Simulation summary

| Crystal | Case | Functional | Electronic density of states near the Fermi level (within about 0.4 eV) [states/eV per atom] |
|---|---|---|---|
| WC-type SeZr | neutral Se antisite on the Zr site (Se<sub>Zr</sub>), 54-atom cell | HSE | 0.188 |